Simulation summary

With PBEsol on HSE06 geometries, we obtain for Rh on Ge's site in rutile GeO2 (P42/mnm) (charge 0, spin 1/2, about D2h symmetry, nucleus: Ge with 6 O at 1.86 to 1.92 Å, 2.9 Å from the atom with the most spin, mean of 2 alike) a ⁷³Ge NQCC (eQV_zz/h) of -19.8 MHz and a spin density integrated over the atom's Voronoi cell of -0.001 electrons.